Computed values

rigid-ion Morse (force field) predicts that BST50 [Pm] (-3% strain applied along the [100] axis) has an atomic volume of 12.4 Å^3/atom.
DFT (r2SCAN) predicts that Sr2ScTaO6 [P4/mmm] has a calculated density of 6.172 g/cm^3, an average distance from each atom to its closest neighbor of 2.136 Å, a unit-cell edge length a of 4.045 Å, a c-axis lattice parameter of 8.174 Å and a mean distance between the scandium site and the 6 closest atoms of 2.064 Å.
SevenNet-l3i5 (machine-learned potential) gives FePtNi₂ [R-3m] an atomic volume of 12.5 Å^3/atom.
DFT (PBE) gives mercury sulfide [P6₃mc] (remark: doubtful) an E_f of -0.19 eV atom⁻¹. In the lab, HgS (cinnabar (red), P3121) shows a formation enthalpy of -13.9 kcal/mol.
DFT (PBEsol) predicts that AgCu₅Sn₂ [Pm] (+1% isotropic strain within the (010) plane) has an atomic volume of 14.8 Å^3/atom.
DFT (r2SCAN) predicts that Ba₂Ni₃AgO₆ [Fmmm] has a largest local magnetic moment (spin contribution) of 0.420 Bohr magnetons.
optB88-vdW gives Rb4RuS4 [P-43m] a mh* (harmonic average over directions) of 2.011 m_e.
DFT (PBE) predicts that Ta₂Nb₂C₂TeS [Pmm2] (+3% strain applied along the [010] axis) has an electronic DOS in a window of about ±0.2 eV centered on the Fermi energy of 0.284 states/eV per atom, an energy relative to the unstrained structure of 10.62 meV atom⁻¹ and an applied uniaxial stress (σ > 0 for tension) of 8.000 GPa.
DFT (PBEsol) predicts that PbSrZrSnO₆ [P4/mmm] (under 5 GPa) has a volumetric change of -2.838 %.
DFT (r2SCAN) predicts that Ta3Nb2C5 [C2/m] (-1% uniaxial strain along [010]) has a distance from carbon to the furthest atom in its first coordination sphere of 2.267 Å and an average transverse strain of 0.238 %.
DFT (PBE) gives GeSiO₄ [Cmmm] (+1.5% strain applied along the [100] axis) an energy relative to the unstrained structure of 2.499 meV atom⁻¹ and an applied uniaxial stress (σ > 0 for tension) of 6.190 GPa.
PBE+D3(BJ) gives Hf₄Se₇Te [Pm] ((001) biaxial strain, ε∥ = +3%, ε⊥ = 0) an energy relative to the unstrained structure of 16.04 meV atom⁻¹ and an average in-plane stress (σxx + σyy)/2 (tensile > 0) of 3.292 GPa.
DFT (PBE) gives MgHgZn₂O₄ [P3m1] (strained +4.5% in shear between [0001] and [1-100]) an energy relative to the unstrained structure of 1.697 meV atom⁻¹ and a τ of 0.930 GPa.
DFT (PBE) gives bismuth antimonate [I4₁/a] (under 5 GPa) a volumetric change of -4.035 %.
DFT (r2SCAN) gives LiCuS [P6₃/mmc] a min. optical phonon freq. at Γ (imag. as negative) of 51.96 1/cm, a one-third of the trace of the high-frequency dielectric tensor of 7.095 and a n_avg (long-wavelength limit, mean over directions) of 2.664.
DFT (PBE) gives MgYAuPb [F-43m] (+2% biaxial strain in the (001) plane) an average in-plane stress (σxx + σyy)/2 (tensile > 0) of 1.546 GPa.
PBE+D3(BJ) predicts that Li₂PbPAs [P4mm] (remark: doubtful: it includes the strain energy of another functional's geometry) has an E_f of -0.12 eV atom⁻¹.
DFT (r2SCAN) predicts that RbCoPBr [Cc] has a magnetization M of 0.50 Bohr magnetons per atom.
vdW-DF-C09 predicts that WZrRuN3 [P-6] has a theoretical band gap of 0.00 eV.
DFT (PBE) predicts that Si₇C [P-43m] has a unit-cell edge length a of 5.201 Å, a calculated density of 2.462 g/cm^3, an average distance from each atom to its closest neighbor of 2.141 Å, a d_min(Si–first shell) of 2.023 Å and a distance from silicon to the furthest atom in its first coordination sphere of 2.338 Å.
DFT-LDA predicts that Cd₂Zn₃Te₅ [R3m] has a me* of 0.07 m_e.
PBE+U predicts that MgYCr3O8 [Cm] has a magnetization M of 0.54 Bohr magnetons per atom.
PBE+SOC predicts that Ru₅Rh [P-3m1] (-1.2% isotropic strain within the (0001) plane) has a theoretical band gap of 0.00 eV.
DFT (PBEsol) gives MnWAl₂ [P4/mmm] (using the MnFeAl₂ cell parameters) a magnetization M of 0.61 Bohr magnetons per atom.